First-principles data

According to SCAN+rVV10, CaSnPbTe3 [Imm2] has a volume of 32.8 Å^3/atom.
At the GGA-PBEsol level, Sr3ZnO4 [Cmmm] shows a volume of 15.3 Å^3/atom.
According to PET-MAD-S 1.6 (machine-learned potential), Ag5In [P-6m2] has a volume of 18.4 Å^3/atom.
According to PET-MAD-S 1.6 (machine-learned potential), HfSnO4 [Cmmm] (-0.75% biaxial strain in the (100) plane) has a volume of 12.2 Å^3/atom.